Calculated properties

## niobium silicide Nb$_3$Si [No. 82], dilute As solute
r2SCAN meta-GGA results
remark: it replaces Si
ΔH$_{sol}$ at saturation: -0.21 eV
misfit volume ΔV: 1.5 Å³ per solute atom

## rhombohedral molybdenum diboride, dilute oxygen-for-boron substitution
r2SCAN meta-GGA results
ΔH$_{sol}$ at saturation: 4.99 eV
misfit volume ΔV: 3.3 Å³ per solute atom